[HSE] TaNbS6 in P-1: calculated least direct gap = 1.33 eV, calculated band gap with spin-orbit coupling = 1.02 eV